rev-vdW-DF2 predicts that the reaction Rh(acac)(cod)* → Rh(cod)* + acac* on Rh(211) precovered with 7.9 NH per nm² (1.78 nm² cell, acac: acetylacetonate, cod: 1,5-cyclooctadiene) (remark: this method missed its lab check on clean surfaces' barriers; any barrier to entering the layer is left out) has a transition-state energy referenced to the vapour-phase reactant of -0.36 eV.

rev-vdW-DF2 predicts that MoO<sub>2</sub>I<sub>2</sub>(ads) → MoOI<sub>2</sub>(ads) + O(ads) on Mo(110) at a CO precoverage of 10.7 nm⁻² (1.12 nm² cell) (remark: this method missed its lab check on clean surfaces' barriers; the saddle has no imaginary mode on a rigid slab) has a transition-state energy referenced to the vapour-phase reactant of -1.04 eV and a change in apparent activation energy relative to the clean surface, both measured from the gas phase of 4.82 eV.

RPBE//rev-vdW-DF2 gives the dissociation of adsorbed HCOOH into adsorbed COOH and H on Ir(211) at an EtCp precoverage of 1.6 nm⁻² (1.82 nm² cell) (remark: any barrier to entering the layer is left out) a transition-state energy referenced to the vapour-phase reactant of 0.00 eV.

RPBE//rev-vdW-DF2 gives the reaction Mo(C6H6)2* → Mo(cyclo[CCHCHCHCHCH])(C6H6)* + H* on Si-terminated tetragonal MoSi2(112) precovered with 6.1 Cl per nm² (1.65 nm² cell) (remark: the surface itself rearranges; the layer rearranges into a higher form than its reference, and a lower one may exist; the search may have missed a lower arrangement of the layer; may include a further rebuilding of the surface; any barrier to entering the layer is left out; only an estimate, as no saddle converged) a transition-state energy referenced to the vapour-phase reactant of 2.56 eV.

r2SCAN+rVV10//rev-vdW-DF2 predicts that HI(ads) → H(ads) + I(ads) over Ru(0001) at 2.9 nm⁻² PF<sub>3</sub> precoverage (1.02 nm² cell) (remark: the same calculation in rev-vdW-DF2 missed its lab check on clean surfaces' barriers; any barrier to entering the layer is left out; the saddle is mainly another motion than the bond's breaking) has a transition-state energy referenced to the vapour-phase reactant of -1.13 eV.

RPBE//rev-vdW-DF2 gives NiCl<sub>2</sub>* → NiCl* + Cl* on Ni-precovered Al/Ni-terminated NiAl(110) (22.4 Ni/nm²) (0.94 nm² cell) (remark: the saddle has no imaginary mode on a rigid slab; the surface itself rearranges; the program warned about an electronic state; the layer rearranges into a higher form than its reference, and a lower one may exist; the saddle is mainly another motion than the bond's breaking) a transition-state energy referenced to the vapour-phase reactant of -2.91 eV and a change in apparent activation energy relative to the clean surface, both measured from the gas phase of -1.27 eV.

r2SCAN+rVV10//rev-vdW-DF2 gives the reaction SiH2I2* → SiH2I* + I* on Si-terminated NbSi2(10-12) precovered with 3.9 N(CH3)2 per nm² (1.53 nm² cell) (remark: the same calculation in rev-vdW-DF2 missed its lab check on clean surfaces' barriers; the layer rearranges into a higher form than its reference, and a lower one may exist; any barrier to entering the layer is left out; only an estimate, as no saddle converged) a transition-state energy referenced to the vapour-phase reactant of 0.31 eV.

RPBE//rev-vdW-DF2 gives Si<sub>3</sub>H<sub>8</sub>* → SiH<sub>3</sub>SiH<sub>2</sub>* + SiH<sub>3</sub>* over CoSi(100) terminated by Co and Si, CH<sub>2</sub>CHCH<sub>2</sub> precoverage 3.4 nm⁻² (1.17 nm² cell) (remark: the barrier may be far too high, as the path may not begin at the reactant's lowest pose; the layer rearranges into a higher form than its reference, and a lower one may exist; a lower path, on which other bonds change too, may exist) a transition-state energy referenced to the vapour-phase reactant of 2.73 eV and a change in apparent activation energy relative to the clean surface, both measured from the gas phase of 4.39 eV.

optB88-vdW//rev-vdW-DF2 predicts that the reaction Al(C2H5)3* → Al(C2H5)2* + C2H5* on Al-terminated γ-TiAl(110) precovered with 3.7 N(CH3)2 per nm² (1.37 nm² cell) (remark: the same calculation in rev-vdW-DF2 missed its lab check on clean surfaces' barriers; the barrier may be far too high, as the path may not begin at the reactant's lowest pose; the layer rearranges into a higher form than its reference, and a lower one may exist; getting through the layer probably has a higher barrier) has a transition-state energy referenced to the vapour-phase reactant of -0.08 eV.

r2SCAN+rVV10//rev-vdW-DF2 predicts that the reaction Ni(CO)4* → Ni(CO)3* + CO* on Ni-terminated δ-Ni2Si(100) (axes b < a < c) precovered with 3.8 CO per nm² (1.05 nm² cell) (remark: the same calculation in rev-vdW-DF2 missed its lab check on clean surfaces' barriers; the layer rearranges into a higher form than its reference, and a lower one may exist; only an estimate, as no saddle converged) has a transition-state energy referenced to the vapour-phase reactant of -1.81 eV.